We ran DD-PBE0 on HSE06 geometries on Bi on Si's site in Si2N2O (space group Cmc21) (charge -2, spin 1/2, about C1 symmetry, nucleus: O with 2 Si at 1.61 to 1.66 Å, 5.27 Å from the atom with the most spin) (remark: this charge is never the stable one) and found that its isotropic ¹⁷O HFCC is -4.69 MHz, its axial component of the ¹⁷O hyperfine tensor, (A∥ − A_iso)/2 is -1.08 MHz, its ¹⁷O C_Q is -4.93 MHz and its Voronoi atomic spin population ρ is 0.007 electrons. When SiH3SiH2SiH2 adsorbed on silicon-terminated PtSi(011) (lattice axes b < a < c) with a precoverage of 15.8 Si per nm² (1.58 nm² cell) is calculated with rev-vdW-DF2 (remark: the surface itself rearranges; the layer rearranges into a lower form than its reference; the search may have missed a lower arrangement of the layer), the adsorbate net charge from Bader charge analysis is 0.09 e, the change in work function due to adsorption is 0.03 eV and the upper end of the adsorbate's harmonic vibrational spectrum is 2157 cm-1. We ran DD-PBE0 on HSE06 geometries on Zn on Si's site next to interstitial Co in diamond cubic Si (space group Fd-3m) (charge -1, spin 1, about C3v symmetry, nucleus: Si with 4 Si at 2.35 to 2.36 Å, 4.53 Å from the atom with the most spin, mean of 3 alike) and found that its Voronoi atomic spin population ρ is 0.006 electrons. When an O atom (bonded to 2 In and 2 Ga; 2.84 Å from the defect) at interstitial H (charge -1; as H on metal; nearest metals In at 1.8 Å, Ga at 1.9 Å, Ga at 2.6 Å, In at 2.7 Å and Ga at 3.2 Å) in In-Ga-O in the amorphous phase (In:Ga at. ratio 1:2) is calculated with DFT-r2SCAN (remark: not checked against measurements; a learned potential made the glass; usually not the lowest form at this charge; without the cell's charged background, about 0.2 eV higher per unit of positive charge; with the core hole its sign may differ), the initial-state ΔBE(O 1s) vs. the O mean in the defect-free film is 0.19 eV and the defect-induced initial-state shift in the O 1s binding energy of the same atom is -0.17 eV. When the point defect Si_Hf in HfZrO4 (HZO) (space group Pc, monoclinic) (net spin 0 μB at charge 0 and 1 μB at charge -1, in a metastable form at charge -1) is calculated with HISS (remark: it has rearranged away from the named sites), the ΔQ (0/-1) is 1.69 amu^½ Å and the largest atom displacement on changing charge state, 0/-1 is 0.14 Å. We ran r2SCAN ΔSCF on r2SCAN+rVV10 geometries on a C atom (in C4H10AlO; bonded to 3 H and C; one of 2 alike) of the adsorbed product of the step AlMe2(OiPr) → AlMe(OiPr)* + Me* on uncovered (111) face of iridium (coverage 0.98 per nm²) (remark: its lab check passed, but had no case like this; the product may have lower forms) and found that its C 1s BE (vs. E_F, one-point calibration to experiment) is 284.16 eV. We ran ωB97M-V//ωB97X-D3(BJ) on the protonolysis reaction RhCl(CO)2(g) + CH3CH2OH(g) → Rh(CH3CH2O)(CO)2(g) + HCl(g) (remark: this method missed its lab check on activation energies; the saddle lies below the separated products) and found that its H(TS) − H(separated reactants) at 298 K on the singlet (S = 0) surface is 29.8 kJ mol⁻¹. When SiH3Cl adsorbed on Si-terminated MnP-type RhSi(011) (axes b < a < c) precovered with 4.4 CH2CHCH2 per nm² (1.58 nm² cell) is calculated with r2SCAN+rVV10//rev-vdW-DF2 (remark: the same calculation in rev-vdW-DF2 missed its lab check on clean surfaces; an adsorbed state may be short-lived), the adsorption energy ΔE_ads (exothermic negative) is -0.35 eV.